SiO2(101) (α-cristobalite, 4.9 single silanols/nm²), reaction O-AlMe2* + NH2 → O-AlMe(CH2)* + NH3 (hydrogen abstraction by a radical; following O-H* + AlMe3 → O-AlMe2* + CH4; the grafted Al is bonded to one O and one OH of the surface), 1.63 nm² cell | RPBE//r²SCAN+rVV10 (remark: not checked against measurements; no other adsorption site was searched) | reactant adsorption energy (negative if bound) -0.18 eV
otherwise H-passivated Si(111) surface, reaction SiCl4(g) → SiCl3* + Cl* (dissociative adsorption) at two neighbouring top atoms (bare Si and bare Si), 1.15 nm² cell | rev-vdW-DF2//r²SCAN+rVV10 (remark: not checked against measurements) | adsorption energy before reaction (negative if bound) -0.37 eV | E(product) − E(separated reactants) -2.68 eV
silicon (001) with a three-layer germanium overlayer and a clean (2×1) surface, reaction SiH2Cl2(g) → SiH2Cl* + Cl* (dissociative adsorption; the two halves go to facing atoms of two dimer rows) at whichever two nearby dimer atoms give the lowest path (bare Ge and bare Ge), 2.36 nm² cell | RPBE//r²SCAN+rVV10 (remark: not checked against measurements) | adsorption energy before reaction (negative if bound) 0.19 eV | E(product) − E(separated reactants) -0.28 eV
clean Si(001)-(2×1) with one subsurface C atom just below the reaction site, reaction GeH4(g) → GeH3* + H* (dissociative adsorption) at the two atoms of one dimer (bare Si and bare Si), 2.36 nm² cell | r²SCAN+rVV10 (remark: not checked against measurements) | adsorption energy before reaction (negative if bound) -0.40 eV | E(product) − E(separated reactants) -2.55 eV